Calculated properties

## scheelite ScPO4
DD-r2SCANH results
excess of the least direct gap over the band gap by DD-r2SCANH: 0.12 eV

## EuTe (P63/mmc)
r2SCAN+rVV10 results
largest atomic moment: 6.91 μB
magnetisation: 0.95 T
size of the spin polarisation at Fermi level: 100 %
lead of parallel spins over the best other order: 5 meV per magnetic atom
measured: EuTe (NaCl type, Fm-3m): ordered moment = 6.94 μB (for Eu, extrapolated to 0 K)